First-principles data

a-SiO<sub>2</sub> with OH (reconstructed) + 1.4 HCl nm⁻², recoil ejection of H2O from the surface, H<sub>2</sub>O kicked as a whole along the outward surface normal, no covalent bonds to the surface, O 2.30 Å below the highest atom, 1.45 nm² cell, 0 K
functional: r2SCAN molecular dynamics
remark: not checked against measurements; may be off, as the trajectory didn't conserve energy well; a learned potential made the glass
estimated outward translational kinetic energy of emitted H<sub>2</sub>O far from the surface, given a recoil of 1.096 eV: 0.04 eV

a-Al<sub>2</sub>O<sub>3</sub> with OH (reconstructed) + 5.4 HF nm⁻², recoil ejection of H2O from the surface, H<sub>2</sub>O kicked as a whole along the outward surface normal, no covalent bonds to the surface, O 0.96 Å below the highest atom, 1.11 nm² cell, 0 K
functional: r2SCAN molecular dynamics
remark: not checked against measurements; may be off, as the trajectory didn't conserve energy well; a learned potential made the glass
estimated outward translational kinetic energy of emitted H<sub>2</sub>O far from the surface, given a recoil of 1.136 eV: 0.02 eV